First-principles data

Q: What does DFT (r2SCAN) give for substitutional N on the C site at the Si-core 90° Shockley partial in silicon carbide [F-43m] (Burgers vector 1/6⟨112⟩, line along ⟨110⟩, glide plane (111), core structure: glide set, with the double-period reconstruction, one defect per 12.3 Å of line) (remark: this method missed its lab check in Si)?
A: The Eb to the dislocation (Eb > 0 attractive), EF − E_VBM = 0.52 eV is 0.36 eV and the Eb to the dislocation (Eb > 0 attractive), EF − E_VBM = 1.72 eV is 0.36 eV.